Computed values

* monoclinic HfO2 [P21/c], interstitial Ru, charge +1, spin 1/2, about Ci symmetry, nucleus: Hf with 7 O at 2.03 to 2.28 Å, 3.3 Å from the atom with the most spin, mean of 2 alike: PBEsol on HSE06 geometries (remark: hardly checked against measurements for such a metal; the isotropic part lacks core polarization) ¹⁷⁷Hf isotropic hyperfine parameter a_iso 0.36 MHz, dipolar ¹⁷⁷Hf hyperfine coupling constant T (A∥ = a_iso + 2T) -0.09 MHz